Computed values

| Crystal | Symmetry | System | Functional | Remark | Result | expt. |
|---|---|---|---|---|---|---|
| Au2AgZn | P4/mmm, No. 123 | (110) face, 4.2 Å film | r2SCAN meta-GGA | - | electronic DOS in a window of about ±0.2 eV centered on the Fermi energy 0.234 states/eV per atom | - |
| ordered HfZr0.5Ti0.5N | Amm2, No. 38 | - | DFT (PBEsol) | - | frequency of the lowest Γ-point optical mode (negative values denote imaginary frequencies) 43.32 1/cm | - |
| Hf5Sn4 | P63/mcm, No. 193 | Bi at the Sn position (Bi_Sn) (8-fold site), 1 in 16 | r²SCAN+rVV10 | - | electronic DOS in a window of about ±0.4 eV centered on the Fermi energy 0.451 states/eV per atom | - |
| Y2Rh2Zn | C2/c, No. 15 | (100) face, 9.5 Å film | r2SCAN meta-GGA | - | electronic DOS in a window of about ±0.2 eV centered on the Fermi energy 0.621 states/eV per atom | - |
| YSc2Cu | Cmcm, No. 63 | (110) face, 8.5 Å film | HSE06 hybrid DFT | doubtful: it includes the strain energy of another functional's geometry | surface formation energy 1.45 J/m² | - |
| C40 chromium disilicide | - | Bi at the Si position (Bi_Si), 1 in 18 | DD-r²SCANH | - | theoretical largest energy gap near the Fermi level 0.201 eV; net spin magnetization integrated over the cell 1 μB; largest local spin magnetic moment μ_spin 0.401 μB | undoped CrSi2 (P6222): band gap = 0.3 eV (approximate) |
| Ti2ZnN MAX phase | - | Au at the Ti position (Au_Ti), 6.25% Au | DFT (PBEsol) | - | electronic DOS in a window of about ±0.4 eV centered on the Fermi energy 0.540 states/eV per atom | - |
| Mg5In | C2/m, No. 12 | Ca at the Mg position (Ca_Mg) (site 3 of 3), 1 in 45 | optB88-vdW | doubtful | electronic DOS in a window of about ±0.4 eV centered on the Fermi energy 0.373 states/eV per atom | - |